DFT results

Rh12ZnB6 in Im-3 | r2SCAN | atomic volume: 11 Å³/atom
CsKFe2S4 in C2 | r²SCAN+rVV10 | atomic volume: 27 Å³/atom
Ag2Zn2Ga5 in P-1 | r2SCAN | atomic volume: 17 Å³/atom
Sr2W3O10 in C2/m | r²SCAN+U | atomic volume: 13 Å³/atom